DFT results

Cs2ZrO3 in Cmcm was studied in r2SCAN+rVV10, where its bulk modulus equals 51 GPa.

BSb<sub>3</sub>N in P321 was studied in r2SCAN, for the best-conducting or the mean polarisation (remark: above a zero of ε1 at 0.41 eV that is too damped to count), where its energy of the lowest plasmon for the best-conducting or the mean polarisation equals 12.04 eV.

Within r2SCAN, Cu<sub>2</sub>InGaO<sub>4</sub> in P-3m1 is found to have a density of 6.34 g/cm³ and an energy above competing phases of 67 meV/atom.

Within r2SCAN, PtSe in P4<sub>2</sub>/m is found to have a shear modulus of 40 GPa and a Young's modulus of 109 GPa.

RuRh3In4 in Cmmm was studied in r2SCAN+rVV10, where its energy of formation equals -0.44 eV per atom.

Within r2SCAN, AcFeO<sub>3</sub> in Imma is found to have a largest atomic moment of 3.79 μB, a magnetisation of 0.00 T and a lead of parallel spins over the best other order of -337 meV per magnetic atom.

Within r2SCAN+rVV10, phosphorus trifluoride (PF<sub>3</sub>) in Cm is found to have a density of 2.31 g/cm³, an energy above competing phases of 32 meV/atom and a cohesive energy of 4.04 eV/atom.

CaCo<sub>6</sub>O<sub>12</sub> in C2/m (temperature: 300) was studied in Boltzmann equation in r2SCAN+U, where its mean width of the phonons, as a share of their frequency, in r2SCAN+U at 300 K equals 0.6 %.

Within Boltzmann equation in r2SCAN+rVV10, SbAsTe<sub>3</sub> in C2/m is found to have a share of the lattice thermal conductivity that is tunnelling between modes at 300 K by the Boltzmann equation in r2SCAN of 13.35 %, a ratio of the best direction's lattice thermal conductivity to the worst's at 300 K by the Boltzmann equation in r2SCAN of 3.61, a lattice thermal conductivity in its worst direction at 300 K by the Boltzmann equation in r2SCAN of 0.49 W/(m K), a mean width of the phonons, as a share of their frequency, at 300 K by the Boltzmann equation in r2SCAN of 3.25 % and a mean lattice thermal conductivity at 300 K by the Boltzmann equation in r2SCAN of 1.06 W/(m K).

Within r2SCAN, Si<sub>3</sub>As<sub>4</sub> in C2/m is found to have an energy of formation of -0.07 eV per atom.

Within r2SCAN+DMFT at 600 K with a fixed double counting, paramagnetic, with an assumed rate for phonons, Nb<sub>2</sub>Co<sub>3</sub>Sn<sub>2</sub> in R3m (double counting: fixed, bands: r2scan, kelvin: 600) is found to have a resistivity at 600 K by DMFT of 297 μΩ cm.

the Ru<sub>4</sub>Te<sub>7</sub>Se(3-1-21) surface in R3 was studied in r2SCAN, where its surface energy equals 1.15 J/m².